{"formula": "4H-CSi", "case": "Mg(Si)-C(Si) associate, 4H polytype, charge -1, spin 1/2, on the quasi-cubic site of Si and the quasi-cubic site of Si, about C1 symmetry, nucleus: C with 4 Si at 1.88 to 1.90 Å, 2.91 Å from the atom with the most spin", "xc": "PBEsol on HSE06 geometries", "¹³C isotropic hyperfine parameter a_iso [MHz]": 9.00, "b(¹³C) (where A∥ = a + 2b) [MHz]": 4.87, "site spin magnetisation (Voronoi-cell integration) [electrons]": 0.045}